Calculated properties

DFT-LDA predicts that orthorhombic As₂Ca₂PSr (Amm2) (remark: doubtful: it includes the strain energy of another functional's geometry) has an energy of mixing from Ca3As2P and Sr3As2P in the P-62m structure of 12.39 meV/atom.